First-principles data

clean Cu(100), surface Cu atom (bonded to 8 Cu, and to N of the adsorbate; 0.1 Å above the adsorbate-free surface's top heavy atom) beside intact adsorbed aniline, coverage 0.99 per nm² by PBEsol ΔSCF on r²SCAN+rVV10 geometries (remark: its lab check passed, but had no case like this) -> BE(Cu 2p3/2) relative to the Fermi edge with single-line experimental calibration 932.50 eV, Cu 2p3/2 binding energy shift relative to the substrate peak -0.31 eV